| formula | space group | case | functional | remark | result |
|---|---|---|---|---|---|
| HfZrMo2O8 (hafnium zirconium molybdenum oxide) | C222, #21 | - | GGA-PBEsol | - | density of electronic states g(E) within roughly 0.4 eV on either side of the Fermi level 0.352 states/eV per atom; spin polarization near E_F 72.51 %; max. atomic spin moment m_s 0.992 Bohr magnetons |
| Ti3VO8 | Cmmm | -1.2% biaxial strain in the (001) plane | TPSS | doubtful | density of electronic states g(E) within roughly 0.4 eV on either side of the Fermi level 0.236 states/eV per atom; spin polarization near E_F 87.01 % |